reaction Ru(cymene)(tmm)(g) + 14 NH3(g) → Ru(s) + 14 HCN(g) + 24 H2(g), cymene: p-cymene, tmm: trimethylenemethane | ωB97M(2) with measured sublimation enthalpies (remark: the same calculation in ωB97M-V missed its lab check) | reaction enthalpy at 298 K 25.30 eV
reaction Pt(MeCp)(CH3)3(g) + SiH3CH3(g) → PtSi(s) + cyclo[C(CH2)CHCHCHCH](g) + 2 C2H4(g) + 4 H2(g) | CCSD(T) with measured sublimation enthalpies and rev-vdW-DF2's formation energy of the solid | reaction enthalpy at 298 K 0.37 eV
reaction MoOCl4(g) + 2 SiH(CH3)3(g) → Mo(s) + 2 SiCl2(g) + CO(g) + 5/2 H2(g) + 5 CH3(g) | ωB97M(2) with measured sublimation enthalpies (remark: the same calculation in ωB97M-V missed its lab check) | reaction enthalpy at 298 K 12.39 eV
reaction AlH3(N(CH3)3)(g) + 1/2 [RhCl3]2(g) → RhAl(s) + N(CH3)3(g) + 3 HCl(g) | ωB97M(2) with measured sublimation enthalpies and rev-vdW-DF2's formation energy of the solid (remark: the same calculation in ωB97M-V missed its lab check) | reaction enthalpy at 298 K -4.24 eV
the reaction IrCl(CO)3(g) + SiHCl3(g) + 3/2 H2(g) → IrSi(s) + 3 CO(g) + 4 HCl(g) | CCSD(T) with measured sublimation enthalpies and rev-vdW-DF2's formation energy of the solid | reaction enthalpy at 298 K 2.07 eV
the reaction 3 RhF6(g) + 17/4 Si2H6(g) → Rh3Si4(s) + 9/2 SiF4(g) + 51/4 H2(g) | ωB97M(2) with measured sublimation enthalpies and rev-vdW-DF2's formation energy of the solid (remark: the same calculation in ωB97M-V missed its lab check) | reaction enthalpy at 298 K -59.70 eV
net deposition reaction MoF5 (g) + 13⁄2 SiHCl3 (g) -> MoSi2 (s) + 13⁄4 SiCl4 (g) + 5⁄4 SiF4 (g) + 13⁄2 HCl (g) | CCSD(T) with measured sublimation enthalpies and rev-vdW-DF2's formation energy of the solid | reaction enthalpy at 298 K -4.59 eV
the reaction Ir(CH2CHCH2)3(g) + 9 HCOOH(g) → Ir(s) + 18 CO(g) + 33/2 H2(g) | CCSD(T) with measured sublimation enthalpies | reaction enthalpy at 298 K 11.88 eV